DFT results

DFT (PBEsol) predicts that a (101) film of MoCr8 (about 8 Å thick ({310} on the underlying cubic axes), with W for the outermost Cr) has a ⟨d_NN⟩ of 2.411 angstrom, a separation of the outermost nuclei along the surface normal of 7.252 angstrom and a nearest-neighbour distance from a substitution site to the rest of the slab of 2.391 angstrom.
rev-vdW-DF2 gives a (11-20)-oriented slab of In2AuCoSb2 (≈9-Å-thick layer with the outermost In substituted by Sn, indices in the ordered crystal's lattice basis) a DOS within ~0.2 eV of E_F of 0.610 states/eV per atom.